compound; case; functional; remark; areal density of contacts from the film's O to the electrode's Ru [per nm²]; shortest length of contacts from the film's O to the electrode's Ru [Å]; mean length of contacts from the film's O to the electrode's Ru [Å]; areal density of contacts from the film's Hf to the electrode's Ru [per nm²]; shortest length of contacts from the film's Hf to the electrode's Ru [Å]; mean length of contacts from the film's Hf to the electrode's Ru [Å]
MFM capacitor at V = 0 (film: Pca21 HfO2 (001), both electrodes: Ru (0001)); 8 cation planes thick, hcp Ru strained to fit the film, abrupt single-domain model, polarization counted from cubic fluorite, at the interface that the polarization points away from; r2SCAN+rVV10; "not checked against measurements; the electrode is strained by up to 6.4%"; 12.7; 2.01; 2.13; 24.2; 3.05; 3.49